First-principles data

We ran PET-OMat-S (machine-learned potential) on AuSc2Hf (space group P4/mmm) and found that its elastic constant C44 is 56.23 GPa, its Poisson's ratio (Hill) is 0.308, its polycrystalline longitudinal sound velocity is 3.805 km/s, its speed of sound (shear waves, polycrystal) is 2.005 km/s and its Debye temperature ΘD from the average sound velocity is 240.3 K.

We ran GGA-PBEsol on NiPt2Hf (space group I4/mmm) and found that its D(E) averaged from about 0.2 eV below to about 0.2 eV above EF is 0.545 states/eV per atom, its average electron speed at the Fermi level is 3.575 10⁵ m/s, its direction-averaged Drude plasma frequency is 4.094 eV, its ωp (basal plane) is 4.002 eV, its free-carrier plasma energy in the c direction is 4.272 eV and its product of resistivity and electron mean free path, averaged over directions is 14.84 10⁻¹⁶ Ω m².

We ran GGA-PBEsol on MgLiCsS2 (space group C2/m) and found that its lowest q = 0 optical phonon frequency ν_opt (minus sign if imaginary) is 43.50 cm^-1, its relative permittivity εr (electronic contribution, averaged over directions) is 4.023 and its static refractive index n(0) averaged over directions is 2.006.

When GeBiTe3 (space group R-3) is calculated with r2SCAN+D3(BJ), the lattice constant a is 7.362 angstrom, the lattice parameter c is 21.69 angstrom, the mass per unit volume is 6.501 g/cm^3, the average nearest-neighbor distance ⟨dNN⟩ is 2.670 angstrom, the shortest Te nearest-neighbour distance is 2.591 angstrom and the distance from tellurium to the furthest atom in its first coordination sphere is 2.591 angstrom.

When sodium tetrachlorozincate (space group Cmmm) is calculated with LDA, the E_f is -1.90 eV per atom.

We ran GGA-PBEsol on ScNb3Zr2 (space group P-62m) and found that its atomic volume is 19.9 Å^3/atom.

When AgNaO2 (space group C2/c) is calculated with SevenNet-l3i5 (machine-learned potential), the atomic volume is 16.1 Å^3/atom.

We ran WC on WTa5 (space group C2/m) and found that its D(E) averaged from about 0.4 eV below to about 0.4 eV above EF is 1.145 states/eV per atom.

We ran GGA-PBEsol on NiPt2Co (space group P4/mmm) (remark: without LO-TO splitting) and found that its highest-frequency Γ mode without LO–TO splitting is 242 cm^-1.

When Mo2Hf2C3 (space group I4/mmm) is calculated with PBEsol+DMFT, the max. long-lived d moment (PM state) is 0.116 μB, the highest instantaneous on-site magnetic moment of the d electrons is 1.758 μB and the mass enhancement factor is 1.104.

When AuAg2Rb3Cl6 (space group C2/m) is calculated with GGA-PBEsol, the mean distance d_avg of the 6 nearest atoms from the Rb site is 3.271 angstrom.

When Co2SrSi2 (space group I4/mmm) (at the lattice parameters of SrCo2Ge2) is calculated with HSE06, the calculated band-gap energy is 0.00 eV.

When Zn3CdSiO6 (space group R3m) is calculated with GGA-PBEsol, the me* is 0.13 mₑ.

We ran HSE06 on MnSrCs2Br6 (space group Fm-3m) and found that its magnetization M is 0.50 μB per atom.

When iron disilicide (space group I4/mcm) is calculated with HSE06 (remark: not the ground state), the D(E) averaged from about 0.2 eV below to about 0.2 eV above EF is 0.201 states/eV per atom, the spin polarisation in the vicinity of the Fermi level is -2.18 % and the largest atomic spin magnetic moment is 1.776 μB.

When LuLa3S4F4 (space group Imm2) is calculated with r²SCAN, the me* is 0.48 mₑ.